Simulation summary

Substitutional B on the Si site neighboring a Si-on-N antisite defect in beta-silicon nitride (on N bonded to 3 Si at 1.73 Å on average, magnetization 1 μB per cell at charge -1 and 0 μB per cell at charge -2, not the lowest-energy form at charge -2) was studied in DD-r2SCAN (remark: one charge is never the lowest (negative U); the same atoms are lower as another defect; such values missed their lab check), where its FWHM at 0 K of the luminescence from hole capture by a centre of charge -2 equals 0.59 eV.
the reaction Mo(C6H6)* → Mo(cyclo[CCHCHCHCHCH])* + H* on Mo/Si-terminated tetragonal MoSi2(110) was studied in rev-vdW-DF2 (remark: this method missed its lab check), where its Ea from the adsorbed reactant equals 1.02 eV.
a free-standing (001) film of 6 cation layers cut from antipolar orthorhombic (Pbca) ZrO2 (indexed on a 10.1 × 5.3 × 5.1 Å cell, bare, doped with 1 La for Zr and 1 interstitial H per 53 Å² cell, dopants in the middle layers) was studied in r2SCAN on r2SCAN+rVV10 geometries (remark: not checked against measurements; includes a rearrangement of a face), where its energy to dissolve hexagonal La2O3 along with H2O in the host and precipitate monoclinic ZrO2 equals 0.358 eV per La and its absolute value of the change in the vacuum potential jump on dopant incorporation equals 0.48 eV.
Sc at the Σ3 (111)[1-10] symmetric tilt grain boundary (coherent twin) in fcc Cu (1.51 solute atoms per nm²) was studied in RPBE (remark: the same calculation in r2SCAN missed its lab check; the solute's site lies off the boundary plane), where its segregation energy at the most favorable segregation site, referenced to the lowest-energy bulk Cu site (negative means segregation is favorable) equals 0.04 eV.
hydrogen transfer from cyclo[CH2CH2CH2CH2CH]* to the mixed Si–Ti-terminated C54-TiSi2(131) surface (axes a < b < c), giving cyclo[CH2CH2CH2CHCH]* + H* was studied in r2SCAN+rVV10//rev-vdW-DF2 (remark: not checked against measurements), where its ΔE_rxn (species adsorbed separately) equals 0.30 eV.
An N atom (in C6H18N3Ti; bonded to 2 C and Ti) of the adsorbed product of the step Ti(NMe2)4 → Ti(NMe2)3* + NMe2* on clean Pt(111) (surface concentration Γ = 0.94 nm⁻²) was studied in r2SCAN ΔSCF on r2SCAN+rVV10 geometries (remark: not checked against measurements; the program warned about the relaxation's electronic state; the product may have lower forms), where its N 1s BE shift vs. N bonded to 2 C and Ti in Ti(NMe2)4(g) (adsorbate-free surface WF added) equals 0.72 eV, its initial-state part of the N 1s shift (relative to N bonded to 2 C and Ti in gaseous Ti(NMe2)4, after adding the adsorbate-free surface's work function) equals 2.53 eV and its final-state (screening) part of the N 1s shift (relative to N bonded to 2 C and Ti in gaseous Ti(NMe2)4, after adding the adsorbate-free surface's work function) equals -1.81 eV.
Within r2SCAN+rVV10, a Si atom (in Cl5Si2; bonded to 2 Cl and Si, and to F of the surface) of reacted Si2Cl6 (split into Cl5FSi2 (with F from the slab, on Hf) and Cl (on Hf)) on amorphous HfO2 with 6.7 F per nm² (coverage 0.84 per nm²) (remark: one small patch, and a learned potential made the glass; the surface is metastable, as it has a lower form; other products may be lower) is found to have a min. Si-Cl bond distance of 2.00 angstrom, a longest Si-Cl bond distance of 2.07 angstrom, a Si–Si bond length of 2.34 angstrom, a d(Si–F_surf) of 1.60 angstrom and a height above the topmost non-hydrogen atom of the adsorbate-free surface of -0.4 angstrom.
The reaction Si-Si + HCl → Si-Cl + H-Si of one molecule with one Si-Si bond in amorphous SiOₓ with x = 1.75 (modelled as Si40O70) (at one 2.35 Å bond picked for a low transition state, with the attacked Si bonded to 3 O and 1 Si, and the leaving Si to 3 O and 1 Si at angles of 105°, 112° and 116° to the bond) was studied in rev-vdW-DF2 on r2SCAN+rVV10 geometries (remark: not checked against measurements; the glass is a bond-switching model), where its pre-reactive complex energy relative to the separated reactants (free molecule and empty glass) equals -0.43 eV.
P-4m2 GaAlAs2 doped with 1.4×10²¹ cm⁻³ C (6.25% of the As sites) (neutral dopants arranged periodically in an ordered alloy, fixed undoped r2SCAN cell, without spin-orbit interaction) was studied in HSE06 on r2SCAN geometries (remark: not checked against measurements), where its VBM position above EF equals 0.264 eV and its Fermi level position below the conduction band minimum equals 1.995 eV.
Within PBEsol, the band of the rock of CH2 bonded to C and N (mixed with the rock of CH3 bonded to C; one mode per cell) at the reacting site before the step O-Hf(NEtMe)(OH)2* + H2O → O-Hf(OH)3* + HNEtMe (earlier: Hf(NEtMe)4 binds at O-H and loses NEtMe as HNEtMe, then H2O replaces the grafted group's NEtMe with OH, releasing HNEtMe (twice)) on α-cristobalite SiO2(101) with 4.9 single silanols per nm² (1.6 nm² cell) (remark: not checked against measurements) is found to have an infrared intensity per cell for polarization perpendicular to the surface of 0.9 km/mol.
An O atom (in C3CoNO4; bonded to C; O-C 1.13 Å) of reacted Co(CO)3(NO) (split into C2CoNO3 (on Ir) and CO (on Ir and O)) on p(2×2)-O/Ir(111) (0.25 ML, fcc hollow) (surface concentration Γ = 0.98 nm⁻²) was studied in PBEsol ΔSCF on r2SCAN+rVV10 geometries (remark: its lab check passed, but had no case like this; other products may be lower; a charge-transfer final state, so the main line may lie higher), where its binding energy of the O 1s photoemission line (zero at the Fermi level, calibrated using one measured line) equals 532.81 eV.
Fe migration by the vacancy mechanism in Ti2AlC in P63/mmc (on Al's site, paired with a vacancy of Al) was studied in PBEsol on r2SCAN geometries (remark: not checked against measurements; activation energies built on it missed their lab check), where its migration energy in the (001) plane equals 0.89 eV and its E_saddle,max (solute hops) − E_min (solute–vacancy pair) equals 0.44 eV.
Within HSE06 on r2SCAN geometries, As_Ga substitutional defect at a 30° Shockley partial with Ga core in gallium phosphide in F-43m (Burgers vector 1/6⟨112⟩, line along ⟨110⟩, glide plane (111), core structure: glide set, with its core atoms paired along the line, one defect per 15.4 Å of line) (remark: not checked against measurements) is found to have an equilibrium charge state q at the dislocation core for EF = E_VBM + Eg/2 of 2 e, a ground-state charge of the defect in bulk material away from the dislocation, EF at the middle of the band gap of 1 e, an ε(+2/+1) − E_VBM in the bulk of 0.80 eV, an ε(+1/0) − E_VBM in the bulk of 1.19 eV and an ε(0/-1) − E_VBM in the bulk of 2.19 eV.
the reaction RuCl2(CO)2* → RuCl(CO)2* + Cl* on Al/Ru-terminated RuAl(110) was studied in harmonic transition-state theory on RPBE//rev-vdW-DF2, where its log10 kf(200 °C) in s⁻¹ equals 11.1, its log10 kf(300 °C) in s⁻¹ equals 11.4, its log10 kf(400 °C) in s⁻¹ equals 11.6 and its log₁₀(k_−1/s⁻¹), reverse step, per site with θ = 1 for each reacting adsorbate, T = 300 °C equals 8.7.
Within RPBE, a regular Si-N bond near the Si3N4/Si(001) interface (1.8 Å into the amorphous Si3N4 from interface 1, total charge 0, reaction: among the atoms of Si-N + H2, a step that breaks H-H and forms Si-H, Si-H and N-H) (remark: one path at one site in one model; not checked against measurements) is found to have an initial-state energy relative to the isolated neutral site and gas-phase H2 of 0.54 eV and an energy change from the isolated neutral site and gaseous H2 to the final state of 1.56 eV.
Within HSE06 ΔSCF on r2SCAN geometries, the nearest metal to an H on metal at an O vacancy holding one H (charge +1) in amorphous Ga-Zn oxide (Ga:Zn = 1:5) (remark: not checked against measurements; a learned potential made the glass; without the cell's charged background, about 0.2 eV higher per unit of positive charge; some sites include a lasting rearrangement of the glass) is found to have a Ga 2p binding energy minus its mean value in the defect-free film (averaged over 10 Ga sites) of 0.31 eV, a lowest Ga 2p binding energy shift among 10 Ga sites with respect to the Ga average in the defect-free film of -0.54 eV, a Ga 2p binding energy minus its mean over Ga atoms in the defect-free film, highest of 10 sites where the atom in question is Ga of 0.70 eV, a Zn 2p binding energy minus its mean value in the defect-free film (averaged over 12 Zn sites) of 0.34 eV, a lowest Zn 2p binding energy shift among 12 Zn sites with respect to the Zn average in the defect-free film of -0.10 eV and a Zn 2p binding energy minus its mean over Zn atoms in the defect-free film, highest of 12 sites where the atom in question is Zn of 0.81 eV.